First-principles data

Compound & Theory & Remark & Result \\
\hline
a-Si$_{0.299}$B$_{0.377}$N$_{0.325}$:H (23 at.% H, 1.845 g/cc) & r2SCAN+rVV10 & a learned potential made the glass; this method failed its lab check; its conductivities tend to be low & Allen-Feldman thermal conductivity (600 K) 0.889 W/(m K) \\
amorphous zinc germanium tungsten aluminum oxide (Zn$_{0.5}$Ge$_{0.25}$W$_{0.2}$Al$_{0.05}$O$_{1.675}$) & r2SCAN+rVV10 & a learned potential made the glass; this method failed its lab check; its conductivities tend to be low & Allen-Feldman thermal conductivity (100 K) 0.366 W/(m K); Allen-Feldman thermal conductivity (150 K) 0.465 W/(m K); Allen-Feldman thermal conductivity (200 K) 0.528 W/(m K); Allen-Feldman thermal conductivity (250 K) 0.570 W/(m K); Allen-Feldman thermal conductivity (400 K) 0.641 W/(m K); Allen-Feldman thermal conductivity (500 K) 0.665 W/(m K) \\
a-Se-Si-Ge-S (28 at.% Si, 19 at.% Ge and 13 at.% S, balance Se) & r2SCAN+rVV10 & a learned potential made the glass; this method failed its lab check; its conductivities tend to be low & Allen-Feldman thermal conductivity (100 K) 0.153 W/(m K); Allen-Feldman thermal conductivity (150 K) 0.168 W/(m K); Allen-Feldman thermal conductivity (200 K) 0.176 W/(m K); Allen-Feldman thermal conductivity (250 K) 0.180 W/(m K); Allen-Feldman thermal conductivity (400 K) 0.186 W/(m K); Allen-Feldman thermal conductivity (500 K) 0.187 W/(m K) \\
amorphous boron magnesium silicon calcium oxide (B$_{0.51}$Mg$_{0.26}$Si$_{0.13}$Ca$_{0.1}$O$_{1.385}$) & r2SCAN+rVV10 & a learned potential made the glass; this method failed its lab check; its conductivities tend to be low & Allen-Feldman thermal conductivity (100 K) 0.430 W/(m K); Allen-Feldman thermal conductivity (150 K) 0.592 W/(m K); Allen-Feldman thermal conductivity (200 K) 0.701 W/(m K); Allen-Feldman thermal conductivity (250 K) 0.777 W/(m K); Allen-Feldman thermal conductivity (400 K) 0.909 W/(m K); Allen-Feldman thermal conductivity (500 K) 0.959 W/(m K) \\
amorphous Sb31Ge22Se47 & r2SCAN+rVV10 & a learned potential made the glass; this method failed its lab check; its conductivities tend to be low & Allen-Feldman thermal conductivity (600 K) 0.162 W/(m K) \\
a-HZO (Hf:Zr = 60:40) & r2SCAN+rVV10 & a learned potential made the glass; this method failed its lab check; its conductivities tend to be low & Allen-Feldman thermal conductivity (100 K) 0.425 W/(m K); Allen-Feldman thermal conductivity (150 K) 0.602 W/(m K); Allen-Feldman thermal conductivity (200 K) 0.736 W/(m K); Allen-Feldman thermal conductivity (250 K) 0.832 W/(m K); Allen-Feldman thermal conductivity (400 K) 0.985 W/(m K); Allen-Feldman thermal conductivity (500 K) 1.03 W/(m K) \\
amorphous tin aluminum indium oxide (Sn$_{0.44}$Al$_{0.35}$In$_{0.21}$O$_{1.72}$) & r2SCAN+rVV10 & a learned potential made the glass; this method failed its lab check; its conductivities tend to be low & Allen-Feldman thermal conductivity (100 K) 0.394 W/(m K); Allen-Feldman thermal conductivity (150 K) 0.543 W/(m K); Allen-Feldman thermal conductivity (200 K) 0.653 W/(m K); Allen-Feldman thermal conductivity (250 K) 0.732 W/(m K); Allen-Feldman thermal conductivity (400 K) 0.863 W/(m K); Allen-Feldman thermal conductivity (500 K) 0.904 W/(m K) \\
amorphous Ta43Al23Zr18Hf16 oxide & r2SCAN+rVV10 & a learned potential made the glass; this method failed its lab check; its conductivities tend to be low & Allen-Feldman thermal conductivity (100 K) 0.356 W/(m K); Allen-Feldman thermal conductivity (150 K) 0.498 W/(m K); Allen-Feldman thermal conductivity (200 K) 0.607 W/(m K); Allen-Feldman thermal conductivity (250 K) 0.689 W/(m K); Allen-Feldman thermal conductivity (400 K) 0.828 W/(m K); Allen-Feldman thermal conductivity (500 K) 0.874 W/(m K) \\
a-Ta-W-O (cation ratio Ta:W = 84:16) & r2SCAN+rVV10 & a learned potential made the glass; this method failed its lab check; its conductivities tend to be low & Allen-Feldman thermal conductivity (100 K) 0.332 W/(m K); Allen-Feldman thermal conductivity (150 K) 0.437 W/(m K); Allen-Feldman thermal conductivity (200 K) 0.510 W/(m K); Allen-Feldman thermal conductivity (250 K) 0.563 W/(m K); Allen-Feldman thermal conductivity (400 K) 0.654 W/(m K); Allen-Feldman thermal conductivity (500 K) 0.685 W/(m K) \\
amorphous B54C46 at 1.868 g/cm³ & r2SCAN+rVV10 & a learned potential made the glass; this method failed its lab check; its conductivities tend to be low & Allen-Feldman thermal conductivity (600 K) 1.96 W/(m K) \\
amorphous hafnium yttrium oxide (Hf$_{0.6}$Y$_{0.4}$O$_{1.8}$) & r2SCAN+rVV10 & a learned potential made the glass; this method failed its lab check; its conductivities tend to be low & Allen-Feldman thermal conductivity (100 K) 0.439 W/(m K); Allen-Feldman thermal conductivity (150 K) 0.600 W/(m K); Allen-Feldman thermal conductivity (200 K) 0.717 W/(m K); Allen-Feldman thermal conductivity (250 K) 0.799 W/(m K); Allen-Feldman thermal conductivity (400 K) 0.926 W/(m K); Allen-Feldman thermal conductivity (500 K) 0.964 W/(m K) \\
amorphous Ge25As10Se65 & r2SCAN+rVV10 & a learned potential made the glass; this method failed its lab check; its conductivities tend to be low & Allen-Feldman thermal conductivity (100 K) 0.127 W/(m K); Allen-Feldman thermal conductivity (150 K) 0.136 W/(m K); Allen-Feldman thermal conductivity (200 K) 0.141 W/(m K); Allen-Feldman thermal conductivity (250 K) 0.143 W/(m K); Allen-Feldman thermal conductivity (400 K) 0.146 W/(m K); Allen-Feldman thermal conductivity (500 K) 0.146 W/(m K) \\